We ran B2GP-PLYP-D3(BJ)//ωB97X-D3(BJ) on the gas-phase reaction e + CI₂ → CI + I⁺ + 2e (remark: this method's mean absolute error is over its lab check's limit) and found that its reaction threshold energy from thermochemistry at 0 K is 12.35 eV.